Simulation summary

O vacancy with added H and OH near the interface of nitrided SiO2 on the polar faces of 4H-SiC, 0.9 Å into the amorphous SiO2 from interface 1, the Si face, (0001), of 4H-SiC against nitrided SiO2; HSE (remark: one site in one model; a lower structure may be missing; its rebonding leaves an atom further out short of a bond; the defect moves or rebonds away from this site; not checked against measurements); binding energy (positive if bound) relative to a free H atom and a free OH radical (charge +1 before and after): 6.78 eV
θ-alumina (space group C2/m, #12), complex of a substitutional silicon impurity at the aluminum site and an oxygen vacancy defect, charge 0, spin 1/2, on the Al site with 4 O at a mean 1.77 Å and the O site with 3 Al at a mean 1.79 Å, about C1 symmetry, nucleus: O with 1 Si at 1.70 Å and 2 Al at 1.88 to 1.94 Å, 4.27 Å from the atom with the most spin; r2SCAN on HSE06 geometries; atomic spin population (Voronoi partitioning): 0.031 electrons
bare W(110), ordered monolayer of the alcohol C10H5F17O (R-OH → RO* + ½ H2, R = 1H,1H,2H,2H-perfluorodecyl), 2.36 molecules per nm², 1 per cell; optB88-vdW on rev-vdW-DF2 geometries (remark: this kind of calculation missed its lab check; such changes were mostly too negative; noisy by about 0.05 eV); change in work function after coating (Δφ): -0.86 eV
Y- and F-doped o-Hf0.5Zr0.5O2 (Pca2₁), Y on 12.5% of cation sites and F on 6.25% of anion sites, mechanically free, single Hf14Zr14Y4O60F4 SQS, monodomain, long axis as 1, polarization as 3, sign of P taken from the fluorite reference; GGA-PBEsol (remark: not checked against measurements); C11: 345 GPa; C22: 364 GPa; C33: 359 GPa; C23: 127 GPa; C13: 110 GPa; C12: 140 GPa
amorphous 1:1:2 indium-gallium-zinc oxide, O atom (bonded to 1 Ga and 2 Zn; 3.80 Å from the defect) at interstitial H (charge +1; as a hydroxyl; nearest metals In at 2.7 Å, In at 2.8 Å, Zn at 2.9 Å, Zn at 2.9 Å and Ga at 3.1 Å); r²SCAN (remark: not checked against measurements; a learned potential made the glass; without the cell's charged background, about 0.2 eV higher per unit of positive charge; with the core hole its sign may differ); initial-state O 1s binding energy relative to the average for oxygen in the defect-free film: 0.44 eV; defect-induced initial-state shift in the O 1s binding energy of the same atom: -0.03 eV
wurtzite gallium nitride, substitutional strontium impurity at the gallium site, charge +1, spin 1, about Cs symmetry, nucleus: Ga with 4 N at 1.93 to 1.95 Å, 3.33 Å from the atom with the most spin, mean of 2 alike; DD-PBE0 on HSE06 geometries; e²qQ/h for ⁶⁹Ga: -4.28 MHz; atomic spin population (Voronoi partitioning): -0.002 electrons
Sn on Zr's site in amorphous Ru50Zr50, mean over sites; r²SCAN (remark: this method missed its lab check; a learned potential made the glass; only 1 site gave a value; sites were chosen for an easy hop of the host's atom); difference in vacancy-mediated diffusion activation energy from Zr self-diffusion, taken as barrier difference less vacancy binding energy: -0.24 eV
gallium antimonide (space group F-43m, #216), Te_Sb substitutional defect at a 30° Shockley partial with Ga core, Burgers vector 1/6⟨112⟩, line along ⟨110⟩, glide plane (111), core structure: glide set, with its core atoms paired along the line, one defect per 17.3 Å of line; r²SCAN (remark: this method missed its lab check in Si; includes the potential of a charged line, which depends on the cell); defect–dislocation interaction energy, attraction counted as positive, Fermi energy 0.09 eV above the valence band edge: 0.30 eV; defect–dislocation interaction energy, attraction counted as positive, Fermi energy 0.36 eV above the valence band edge: 0.30 eV